Calculated properties

formula  case  method  remark  result
isolated Mo(ads) at step B (triangular microfacet) of Os(0001)  -  transition-state theory on RPBE with r²SCAN+rVV10's prefactor  the same calculation in r2SCAN+rVV10 missed its lab check on barriers; the prefactor is assumed, and may be tenfold off  frequency per pathway of exchange descent at the step edge at 25 °C 1e-05 s⁻¹; frequency per pathway of exchange descent at the step edge at 100 °C 0.033 s⁻¹; frequency per pathway of exchange descent at the step edge at 250 °C 340 s⁻¹; frequency per pathway of exchange descent at the step edge at 400 °C 56000 s⁻¹
tin-doped 2H-WSe2 (P63/mmc) at a doping level of 6.7×10²⁰ atoms/cm³ (4.17% W-site substitution)  bulk layered crystal, ordered array of neutral dopants, lattice fixed at undoped r2SCAN+rVV10, site symmetry -6m2, no SOC  LAK on r²SCAN+rVV10 geometries  not checked against measurements; another form is close in energy, and other methods may prefer it  total spin moment per impurity 2 μB; site-projected magnetic moment of Sn 0.01 μB; magnetic moment on the neighbours of Sn 0.03 μB
α-cristobalite SiO2(101) with 4.9 single silanols per nm²  band of the symmetric C-H stretch of CH3 bonded to O (one mode per cell) at the reacting site after the step O-H* + SiMe3(OMe) → O-SiMe2(OMe)* + CH4, 1.6 nm² cell  rev-vdW-DF2  the product may have lower forms  mean bond length ⟨r⟩ of the stretching bonds 1.102 Å
initially clean, unterminated 4H-SiC(11-20) after adsorbing 1.9 nm⁻² of H  1.07 nm² surface cell  rev-vdW-DF2//r²SCAN+rVV10  r2SCAN+rVV10 missed its lab check on level shifts  shift of the vacuum level from the unmodified surface, relative to the potential deep in the slab -0.16 eV
clean Au(111) single-crystal surface  ordered monolayer of the phosphonic acid C7H9O3P (R-PO(OH)2 → RPO3H* + ½ H2, R = benzyl), 2-molecule cell, 4.58 molecules/nm²  rev-vdW-DF2  without the herringbone reconstruction  mean number of adsorbate–substrate bonds 2 per molecule; mean bond length between adsorbate O and surface Au 2.29 Å
monoclinic HfO2  W_Hf-V_Hf associate, overall spin moment 0 μB when the defect charge is -2, 1 μB when it is -3  HSE06 hybrid DFT  such values missed their lab check  emission FWHM at 0 K for electron capture in charge state -2 0.51 eV
bulk GaSb (F-43m) in which 3.12% of the gallium sites are occupied by silicon (impurity density 5.5×10²⁰ cm⁻³)  periodic doping, neutral charge state, lattice vectors held at pristine r2SCAN+rVV10 values, SOC off  TASK on r²SCAN geometries  the same calculation in HSE06 missed its lab check; the sampled k-points may miss some valleys  upward shift of the absorption onset energy (pristine host, same electron density, uniform neutralising background) 0.597 eV; optical effective mass m*_opt of the dopant-free host with as many extra electrons and a uniform neutralizing background 0.175 m0; Drude plasma frequency of the pristine host with the same electron concentration and a uniform compensating background 2.08 eV
the reaction CHCHCHCHCHCH* + O* → CHCHCHCCHCH* + OH* on Rh(100)  -  optB88-vdW//rev-vdW-DF2  not checked against measurements  reaction energy for separately adsorbed reactants and products -0.03 eV